DFT results

crystal	case	method	remark	energy of adsorption, negative when adsorption is favorable [eV]
EtCOOH adsorbed on α-cristobalite SiO2(101) with 4.9 single silanols per nm²	coverage 0.61 per nm², intact	rev-vdW-DF2//r2SCAN+rVV10	the same calculation in r2SCAN+rVV10 missed its lab check	-0.91
SiF4 adsorbed on Si(100)-(2×1), with one NH2 and one H on each dimer, and every NH2 on the same side of the row	coverage 0.85 per nm², intact	HSE06-D3//r2SCAN+rVV10	not checked against measurements	-0.65
SiMe3Cl adsorbed on fluorinated monoclinic HfO2(-111), with 18.3 F per nm²	coverage 0.76 per nm², intact	ωB97M-V//r2SCAN+rVV10	not checked against measurements; the surface is metastable, as it has a lower form; a bond of the surface opens	-0.76